Crystal & Case & Theory & Remark & Result \\
\hline
amorphous ternary oxide containing indium and gallium in a mole ratio of 1 to 2 & O atom (bonded to 2 In and 2 Ga; to 1 In and 2 Ga without the defect; 3.28 Å from the defect) at an O vacancy holding one H (charge -1; as H on metal; the missing O was bonded to 2 In and 1 Ga; nearest metals In at 1.9 Å, In at 1.9 Å, Ga at 1.9 Å, In at 3.3 Å and Ga at 3.5 Å) & r2SCAN & such values missed their lab check; a learned potential made the glass; metals trap two of the electrons, and in HSE06 such forms are almost never as stable as charge +1 & nuclear quadrupole coupling constant C_Q of ¹⁷O 3.90 MHz; quadrupole asymmetry parameter η 0.55 \\
amorphous phase of In-Ga-Zn-O with 2:3:1 cation stoichiometry & O atom (bonded to 1 In and 2 Ga at 1.88 to 2.13 Å), pristine structure from quench run 5 & LAK on r2SCAN geometries & such values missed their lab check; a learned potential made the glass & nuclear quadrupole coupling constant C_Q of ¹⁷O 5.55 MHz \\
amorphous In-Ga-Zn oxide (In:Ga:Zn = 1:3:6) & O atom (bonded to 1 In, 1 Ga and 2 Zn; 3.05 Å from the defect) at an O vacancy holding two H (charge +2; as one H on metal and a hydroxyl; the missing O was bonded to 3 In and 1 Zn; nearest metals In at 2.2 Å, In at 2.4 Å, Zn at 2.5 Å, In at 3.1 Å and In at 3.2 Å) & r2SCAN & such values missed their lab check; a learned potential made the glass & nuclear quadrupole coupling constant C_Q of ¹⁷O 2.03 MHz; quadrupole asymmetry parameter η 0.52 \\
amorphous phase of In-Ga-Zn-O with 1:2:1 cation stoichiometry & O atom (neighbours Ga at 1.91 Å (which has 3 O), In at 2.09 Å (6 O), In at 2.10 Å (6 O); 3.18 Å from the defect) at an O vacancy (charge 0; the missing O was bonded to 1 In and 2 Ga; nearest metals Ga at 1.5 Å, Ga at 1.8 Å, In at 2.9 Å, In at 2.9 Å and Zn at 3.2 Å) & HSE06 on r2SCAN geometries & such values missed their lab check; a learned potential made the glass & nuclear quadrupole coupling constant C_Q of ¹⁷O 3.50 MHz; quadrupole asymmetry parameter η 0.11 \\
amorphous ternary oxide containing indium and gallium in a mole ratio of 1 to 1 & O atom (bonded to 2 In and 1 Ga; 1.54 Å from the defect) at interstitial H (charge -1; as a hydroxyl; nearest metals Ga at 2.4 Å, Ga at 2.6 Å, Ga at 2.6 Å, In at 2.7 Å and In at 3.4 Å) & HSE06 on r2SCAN geometries & such values missed their lab check; a learned potential made the glass; metals trap two of the electrons, and in HSE06 such forms are almost never as stable as charge +1 & nuclear quadrupole coupling constant C_Q of ¹⁷O 3.55 MHz \\
amorphous phase of In-Ga-Zn-O with 1:1:2 cation stoichiometry & O atom (bonded to 1 In and 3 Zn; 3.11 Å from the defect) at interstitial H (charge -1; as H on metal; nearest metals Zn at 1.6 Å, Zn at 1.9 Å, Ga at 2.5 Å, Zn at 2.6 Å and Ga at 3.0 Å) & HSE06 on r2SCAN geometries & such values missed their lab check; a learned potential made the glass; usually not the lowest form at this charge & nuclear quadrupole coupling constant C_Q of ¹⁷O 3.40 MHz \\
amorphous ternary oxide containing indium and zinc in a mole ratio of 2 to 1 & O atom (bonded to 3 In and 1 Zn; 2.79 Å from the defect) at two interstitial H from a split H2 (charge 0; as one H on metal and a hydroxyl; the metals nearest to either H are Zn at 1.6 Å, Zn at 2.4 Å, In at 2.5 Å, Zn at 2.6 Å and In at 2.7 Å) & r2SCAN & such values missed their lab check; a learned potential made the glass & nuclear quadrupole coupling constant C_Q of ¹⁷O 3.79 MHz; quadrupole asymmetry parameter η 0.26 \\
amorphous ternary oxide containing indium and gallium in a mole ratio of 1 to 5 & O atom (bonded to 1 In and 2 Ga; 2.98 Å from the defect) at an O vacancy holding one H (charge +1; as H on metal; the missing O was bonded to 4 Ga; nearest metals Ga at 1.9 Å, Ga at 2.1 Å, Ga at 2.5 Å, Ga at 2.7 Å and Ga at 3.0 Å) & r2SCAN & such values missed their lab check; a learned potential made the glass; the structure isn't a minimum in HSE06; includes a lasting rearrangement of the glass & nuclear quadrupole coupling constant C_Q of ¹⁷O 6.74 MHz; quadrupole asymmetry parameter η 0.44 \\
amorphous phase of In-Ga-Zn-O with 3:2:1 cation stoichiometry & O atom (bonded to 1 In, 1 Ga and 1 Zn; 2.89 Å from the defect) at an O vacancy holding one H (charge -1; as H on metal; the missing O was bonded to 1 In, 2 Ga and 1 Zn; nearest metals Ga at 1.8 Å, Ga at 2.2 Å, In at 2.5 Å, Ga at 3.0 Å and Zn at 3.2 Å) & LAK on r2SCAN geometries & such values missed their lab check; a learned potential made the glass; it may ionize in a larger cell; metals trap two of the electrons, and in HSE06 such forms are almost never as stable as charge +1; includes a lasting rearrangement of the glass & nuclear quadrupole coupling constant C_Q of ¹⁷O 4.51 MHz \\
amorphous In-Ga-Zn oxide (In:Ga:Zn = 3:1:1) & O atom (bonded to 4 In at 2.15 to 2.26 Å), defect-free, quenched sample 7 & r2SCAN with semicore states & such values missed their lab check; a learned potential made the glass & nuclear quadrupole coupling constant C_Q of ¹⁷O -1.78 MHz \\
amorphous ternary oxide containing indium and zinc in a mole ratio of 1 to 1 & O atom (bonded to 3 In and 1 Zn; 3.87 Å from the defect) at an O vacancy with one H 2.0 Å away (charge -1; as H on metal; the missing O was bonded to 1 In and 3 Zn; the metals nearest to the vacant site are In at 1.6 Å, Zn at 1.9 Å, Zn at 2.1 Å, Zn at 2.6 Å and Zn at 3.3 Å) & r2SCAN & such values missed their lab check; a learned potential made the glass; it may ionize in a larger cell; metals trap two of the electrons, and in HSE06 such forms are almost never as stable as charge +1 & nuclear quadrupole coupling constant C_Q of ¹⁷O -2.44 MHz; quadrupole asymmetry parameter η 0.85 \\
amorphous ternary oxide containing indium and gallium in a mole ratio of 3 to 1 & O atom (bonded to 2 In and 1 Ga; 3.26 Å from the defect) at interstitial H (charge +1; as a hydroxyl; nearest metals In at 2.6 Å, In at 2.6 Å, In at 2.6 Å, In at 2.8 Å and In at 3.2 Å) & LAK on r2SCAN geometries & such values missed their lab check; a learned potential made the glass; includes a lasting rearrangement of the glass & nuclear quadrupole coupling constant C_Q of ¹⁷O 5.20 MHz \\
amorphous ternary oxide containing indium and zinc in a mole ratio of 5 to 1 & O atom (bonded to 4 In; 3.15 Å from the defect) at interstitial H (charge +1; as a hydroxyl; nearest metals In at 2.6 Å, In at 2.8 Å, In at 2.9 Å, In at 2.9 Å and In at 3.1 Å) & r2SCAN & such values missed their lab check; a learned potential made the glass & nuclear quadrupole coupling constant C_Q of ¹⁷O 2.47 MHz; quadrupole asymmetry parameter η 0.22 \\
amorphous ternary oxide containing gallium and zinc in a mole ratio of 1 to 5 & O atom (bonded to 1 Ga and 2 Zn; 2.69 Å from the defect) at an O vacancy (charge +2; the missing O was bonded to 2 Ga and 1 Zn; nearest metals Ga at 1.9 Å, Zn at 2.2 Å, Zn at 3.3 Å, Zn at 3.5 Å and Zn at 3.5 Å) & LAK on r2SCAN geometries & such values missed their lab check; a learned potential made the glass; includes a lasting rearrangement of the glass & nuclear quadrupole coupling constant C_Q of ¹⁷O 5.02 MHz \\
non-crystalline InGaZnO4 & O atom (bonded to 1 In, 2 Ga and 1 Zn; to 3 In and 1 Ga without the defect; 1.86 Å from the defect) at an O vacancy with one H 3.4 Å away (charge -1; as H on metal; the missing O was bonded to 3 In and 1 Ga; the metals nearest to the vacant site are Ga at 1.5 Å, Zn at 1.9 Å, Ga at 2.2 Å, Zn at 3.2 Å and Ga at 3.3 Å) & r2SCAN & such values missed their lab check; a learned potential made the glass; metals trap two of the electrons, and in HSE06 such forms are almost never as stable as charge +1 & nuclear quadrupole coupling constant C_Q of ¹⁷O 4.18 MHz; quadrupole asymmetry parameter η 0.29 \\
amorphous ternary oxide containing gallium and zinc in a mole ratio of 2 to 1 & O atom (bonded to 3 Ga; to 4 Ga without the defect; 3.99 Å from the defect) at an O vacancy holding one H (charge -1; as H on metal; the missing O was bonded to 2 Ga and 1 Zn; nearest metals Ga at 1.7 Å, Zn at 2.0 Å, Ga at 2.5 Å, Zn at 3.0 Å and Ga at 3.1 Å) & LAK on r2SCAN geometries & such values missed their lab check; a learned potential made the glass; metals trap two of the electrons & nuclear quadrupole coupling constant C_Q of ¹⁷O 4.56 MHz \\
amorphous In-Ga-Zn oxide (In:Ga:Zn = 1:4:1) & O atom (bonded to 2 Ga and 1 Zn; 2.65 Å from the defect) at an O vacancy (charge 0; the missing O was bonded to 2 Ga and 1 Zn; nearest metals Ga at 1.5 Å, Ga at 1.6 Å, Zn at 2.7 Å, Ga at 3.0 Å and Ga at 3.5 Å) & LAK on r2SCAN geometries & such values missed their lab check; a learned potential made the glass & nuclear quadrupole coupling constant C_Q of ¹⁷O 5.28 MHz \\
amorphous ternary oxide containing gallium and zinc in a mole ratio of 5 to 1 & O atom (bonded to 3 Ga at 1.83 to 1.94 Å), pristine structure from quench run 5 & r2SCAN with semicore states & such values missed their lab check; a learned potential made the glass & nuclear quadrupole coupling constant C_Q of ¹⁷O 5.05 MHz \\
amorphous In-Zn oxide (In:Zn = 1:3) & O atom (bonded to 5 Zn; to 4 Zn without the defect; 3.18 Å from the defect) at interstitial H (charge -1; as H on metal; nearest metals Zn at 1.6 Å, In at 1.9 Å, Zn at 2.7 Å, Zn at 3.0 Å and Zn at 3.1 Å) & r2SCAN & such values missed their lab check; a learned potential made the glass; usually not the lowest form at this charge & nuclear quadrupole coupling constant C_Q of ¹⁷O -2.49 MHz; quadrupole asymmetry parameter η 0.27 \\
amorphous phase of In-Ga-Zn-O with 4:1:1 cation stoichiometry & O atom (bonded to 4 In at 2.06 to 2.23 Å), pristine structure from quench run 6 & r2SCAN with semicore states & such values missed their lab check; a learned potential made the glass & nuclear quadrupole coupling constant C_Q of ¹⁷O 2.20 MHz \\
amorphous ternary oxide containing gallium and zinc in a mole ratio of 1 to 1 & O atom (bonded to 2 Ga and 1 Zn at 1.83 to 2.06 Å), pristine structure from quench run 6 & LAK on r2SCAN geometries & such values missed their lab check; a learned potential made the glass & nuclear quadrupole coupling constant C_Q of ¹⁷O 4.91 MHz \\
amorphous phase of In-Ga-Zn-O with 2:1:2 cation stoichiometry & O atom (bonded to 1 In and 3 Zn at 1.94 to 2.14 Å), pristine structure from quench run 7 & r2SCAN with semicore states & such values missed their lab check; a learned potential made the glass & nuclear quadrupole coupling constant C_Q of ¹⁷O -3.18 MHz \\
amorphous ternary oxide containing indium and gallium in a mole ratio of 2 to 1 & O atom (bonded to 2 In and 1 Ga; 3.97 Å from the defect) at an O vacancy (charge +2; the missing O was bonded to 4 In; nearest metals In at 2.2 Å, In at 2.3 Å, In at 2.3 Å, In at 2.5 Å and In at 3.6 Å) & LAK on r2SCAN geometries & such values missed their lab check; a learned potential made the glass & nuclear quadrupole coupling constant C_Q of ¹⁷O 4.17 MHz \\
amorphous ternary oxide containing indium and zinc in a mole ratio of 1 to 2 & O atom (bonded to 1 In and 3 Zn at 1.96 to 2.09 Å), pristine structure from quench run 7 & LAK on r2SCAN geometries & such values missed their lab check; a learned potential made the glass & nuclear quadrupole coupling constant C_Q of ¹⁷O -1.47 MHz \\